First-principles data

DFT-r2SCAN predicts that an O atom (of a hydroxyl; neighbours Zn at 2.02 Å (which has 4 O), Zn at 2.11 Å (5 O), Ga at 2.23 Å (4 O); H at 0.967 Å; 0.97 Å from the defect) at interstitial H (charge -1; as a hydroxyl; nearest metals Ga at 2.5 Å, Zn at 2.5 Å, Zn at 2.5 Å, Ga at 3.0 Å and Ga at 3.0 Å) in amorphous Ga-Zn oxide (Ga:Zn = 2:1) (remark: not checked against measurements; a learned potential made the glass; metals trap two of the electrons; includes a lasting rearrangement of the glass; without the cell's charged background, about 0.2 eV higher per unit of positive charge; with the core hole its sign may differ) has an initial-state O 1s core-level shift (CLS) from the mean O binding energy in the defect-free film of -0.06 eV and a defect-induced initial-state shift in the O 1s binding energy of the same atom of -0.03 eV.
DFT-r2SCAN gives an O atom (bonded to 2 Ga and 1 Zn; 2.71 Å from the defect) at interstitial H (charge -1; as H on metal; nearest metals Ga at 1.8 Å, In at 1.9 Å, Ga at 3.1 Å, Ga at 3.3 Å and Ga at 3.3 Å) in amorphous In-Ga-Zn-O (In:Ga:Zn = 1:3:2) (remark: not checked against measurements; a learned potential made the glass; usually not the lowest form at this charge; includes a lasting rearrangement of the glass; without the cell's charged background, about 0.2 eV higher per unit of positive charge; with the core hole its sign may differ) an initial-state O 1s core-level shift (CLS) from the mean O binding energy in the defect-free film of 0.04 eV and a defect-induced initial-state shift in the O 1s binding energy of the same atom of -0.10 eV.